A Ga atom (bonded to 4 O; 3.72 Å from the defect) at interstitial H (charge -1; as H on metal; nearest metals Ga at 1.8 Å, In at 2.1 Å, In at 2.4 Å, In at 3.3 Å and Ga at 3.5 Å) in amorphous indium-gallium oxide (1:2 In:Ga) was studied in r²SCAN (remark: not checked against measurements; a learned potential made the glass; usually not the lowest form at this charge; includes a lasting rearrangement of the glass; without the cell's charged background, about 0.2 eV higher per unit of positive charge; with the core hole its sign may differ), where its initial-state Ga 1s binding-energy shift (relative to its element's mean in the defect-free film) equals -0.24 eV and its initial-state Ga 1s binding-energy shift (relative to the same atom without the defect) equals -0.12 eV.
Within LC-ωPBE-D3(BJ)/SMD//B3LYP-D4, the wet-etch step in which aqueous OH⁻ breaks the Zr-O bond of the ZrO2 cluster model Zr(OH)F2-OZr(OH)3 (1 M etchant, +3 explicit H2O, hydrolytic cleavage) (remark: this method missed its lab check; the change with temperature is unreliable; the metal has fewer neighbors than in many solids, so may react far more easily than its film; the metal may hold too few waters; ωB97M-V's barriers on metals are below measured ones; forms with a further bridge, which can be much lower, were left out) is found to have a log10 of the Eyring rate per bond in s⁻¹ (80 °C, 1 mol/L of etchant) of 3.5.